Computed values

As₂W (P6₃/mmc) by MACE-MPA-0 (machine-learned potential) (remark: doubtful: it relaxed to a cell whose proportions differ from the given one's by over 8%; without LO-TO splitting) => top zone-centre optical mode 280 cm⁻¹
Ba₂IrO₄ (I4/mmm) by MACE-MPA-0 (machine-learned potential) => lowest optical phonon frequency at Γ (imaginary shown as negative) 80.03 cm⁻¹
InSbTe₄ (C2/m) by PBEsol => D(E) averaged from about 0.2 eV below to about 0.2 eV above E_F 0.579 states/eV per atom
L12 NiPt₃ (Pm-3m) by PBEsol+DMFT => largest long-lived d-shell local moment in the paramagnetic state 0.484 Bohr magnetons, maximum equal-time d-shell moment 1.075 Bohr magnetons, m*/m_band 1.742